DFT results

compound; case; method; remark; result
single Ta adatom on suspended single-layer 1H-MoS₂ containing one S vacancy in its upper face, at 4% biaxial tension; where it lands from above; r2SCAN+rVV10; this method missed its lab check; out-of-plane position relative to the sheet center plane 1.18 Å
single Sc atom on freestanding monolayer 1H-MoTe₂ with an O_Te substitutional defect in the upper face; at its deepest site; r2SCAN+rVV10; at its deepest site the atom has taken the place of one Mo, which it pushed off; "out-of-plane position relative to the sheet center plane 0.18 Å; Bader charge of Sc 1.60 e; local magnetic moment on the Sc atom from Hirshfeld partitioning 0.12 Bohr magnetons; total magnetic moment 1 Bohr magnetons; minimum Sc–O distance 1.93 Å; minimum Sc–Mo distance 2.65 Å"
one F atom on free-standing monolayer h-BN with a 21.8° tilt boundary of pentagons and heptagons, with B-B bonds; the relaxed defect's two sides differ, and one is called the upper, where it lands from above; r2SCAN+rVV10; -; "out-of-plane height above the sheet mid-plane 1.85 Å; Bader charge on F -0.83 e; F magnetic moment integrated in the PAW sphere 0.09 Bohr magnetons; minimum guest-to-sheet fluorine–boron distance r_min 1.40 Å; max. atomic displacement (sheet) 0.50 Å; total spin magnetic moment 1 Bohr magnetons"
one Ne atom on free-standing monolayer 1H-MoSe2 with one Se vacancy in the upper face; at the transition state for passing through; r2SCAN+rVV10; "bonds of the sheet break open; new bonds form within the sheet"; "out-of-plane height above the sheet mid-plane -1.25 Å; lateral separation from the defect centre 1.46 Å; Bader charge on Ne -0.09 e; minimum guest-to-sheet neon–molybdenum distance r_min 2.51 Å; minimum guest-to-sheet neon–selenium distance r_min 2.44 Å; opening enlargement, mean lateral displacement of the nearest Mo atoms away from the guest 1.61 Å"
single Sr atom on Se-deficient freestanding monolayer 1T-PtSe₂, one Se atom removed from the top surface; where it lands from above; r2SCAN+rVV10; this method missed its lab check; out-of-plane position relative to the sheet center plane 2.08 Å
single Cd atom on S-deficient freestanding monolayer 1T-TiS₂, one S atom removed from the top surface; at the transition state for passing through; r2SCAN+rVV10; -; "out-of-plane position relative to the sheet center plane 1.57 Å; Bader charge of Cd 0.24 e; local magnetic moment on the Cd atom from Hirshfeld partitioning 0.00 Bohr magnetons; total magnetic moment 2 Bohr magnetons; minimum Cd–Ti distance 3.04 Å; sheet deformation energy 2.44 eV"
single Zn atom on freestanding monolayer 1H-MoTe₂ with an O_Te substitutional defect in the upper face; at the transition state for passing through; r2SCAN+rVV10; -; "out-of-plane position relative to the sheet center plane -2.16 Å; Bader charge of Zn 0.32 e; local magnetic moment on the Zn atom from Hirshfeld partitioning 0.12 Bohr magnetons; total magnetic moment 2 Bohr magnetons; minimum Zn–Te distance 2.41 Å; minimum Zn–Mo distance 2.82 Å"
one Cs atom on free-standing monolayer 1H-WSe2 with O in place of one Se of the upper face; where it lands from below; r2SCAN+rVV10; this method missed its lab check; out-of-plane position relative to the sheet center plane -4.60 Å
GaS monolayer, free-standing, with one top-side S point vacancy and one Re atom; where it lands from above; r2SCAN+rVV10; this method missed its lab check; out-of-plane position relative to the sheet center plane 2.68 Å
single Y atom on S-deficient freestanding monolayer 1T-TiS₂, one S atom removed from the top surface; where it lands from above; r2SCAN+rVV10; this method missed its lab check; out-of-plane position relative to the sheet center plane 1.73 Å